Calculated properties

compound	space group	method	magnetic moment [μB/atom]
AgMnOSe	P4/nmm, No. 129	r2SCAN	0.00
Cr₂FeIr	Immm, No. 71	r2SCAN	0.00